Computed values

Task: estimate the PET-OMat-S (machine-learned potential) result for HfRuVN3 (Imm2).
Answer: lowest q = 0 optical phonon frequency ν_opt (minus sign if imaginary) 62.98 cm-1

Task: estimate the HSE06 hybrid DFT result for ordered Hf0.5Ti0.5Zn2 (Pmmm).
Answer: DOS within ~0.2 eV of EF 0.500 states/eV per atom

Q: What does r2SCAN meta-GGA give for SnMoS4 (Cm) (remark: doubtful: it includes the strain energy of another functional's geometry)?
A: The ΔEf is -0.40 eV/atom.

Q: What does DFT-LDA give for Mg3Pt2Au (P4/mmm)?
A: The DOS within ~0.2 eV of EF is 0.248 states/eV per atom.

Task: estimate the PET-MAD-S 1.6 (machine-learned potential) result for SrCaMg4P2As2 (Cm).
Answer: compression modulus 52 GPa

Q: What does HSE06 hybrid DFT give for BaCuIn5 (P4/mmm)?
A: The theoretical electronic band gap is 0.00 eV.

Task: estimate the TASK result for Ca2AgSb (Fm-3m) (remark: doubtful: the gap is so narrow that the bands may be inverted).
Answer: orientationally averaged effective hole mass (harmonic average) 0.036 m_0

Q: What does r2SCAN meta-GGA give for Rb2MgI4 (I4/mmm)?
A: The D_calc is 3.784 g/cm³, the mean nearest-neighbour (NN) spacing is 3.128 Å, the unit cell dimension a is 5.817 Å, the c lattice constant is 18.23 Å and the average Rb-site bond length (9 nearest neighbors) is 3.957 Å.

Task: estimate the r2SCAN meta-GGA result for ZrAuAg (I4mm).
Answer: ΔEf -0.36 eV/atom

Q: What does GGA-PBEsol give for BaPt2Ni (R-3m)?
A: The lowest q = 0 optical phonon frequency ν_opt (minus sign if imaginary) is 32.73 cm-1, the phonon-induced electrical resistivity parallel to the basal plane at 300 K is 9.254 μΩ·cm, the phonon-limited resistivity along the c axis at 300 K is 147.0 μΩ·cm, the dimensionless electron–phonon coupling λel-ph is 0.292 and the electron mean free path at 300 K is 10.07 nm.

Q: What does r2SCAN meta-GGA give for ordered Sn0.5Si0.5O2 (Cmmm) (-4.5% (001) biaxial strain, out-of-plane dimension fixed)?
A: The theoretical direct band gap is 4.316 eV.

Task: estimate the GGA-PBEsol result for full-Heusler MnRh2Sb (Fm-3m).
Answer: total magnetic moment per atom 1.18 Bohr magnetons per atom

Q: What does HISS give for wurtzite CdO?
A: The theoretical direct band gap is 1.881 eV.
Experiment gives CdO (Fm-3m) a smallest direct gap of 2.26 eV (polycrystal, optical, degenerate n-type, annealed at 900 C, Burstein-shifted, photocurrent spectroscopy).

Task: estimate the r2SCAN meta-GGA result for Sc2InY3N6 (P-3m1).
Answer: D_calc 5.804 g/cm³, mean nearest-neighbour (NN) spacing 2.348 Å, unit cell dimension a 3.360 Å, c lattice constant 16.26 Å and average Y-site bond length (6 nearest neighbors) 2.398 Å

Task: estimate the DFT-LDA result for BaSrCa2P2O (I4mm) (-1% uniaxial strain along [001]).
Answer: theoretical direct band gap 0.523 eV

Task: estimate the r2SCAN+rVV10 result for AlBN2 (Pm) ((100) in-plane biaxial strain of +1.2%).
Answer: lowest q = 0 optical phonon frequency ν_opt (minus sign if imaginary) 282.9 cm-1, lattice thermal conductivity (κxx + κyy + κzz)/3 at 300 K 67.77 W/m-K and direction-averaged lattice contribution to the thermal conductivity at 300 K with every element isotopically pure 68.59 W/m-K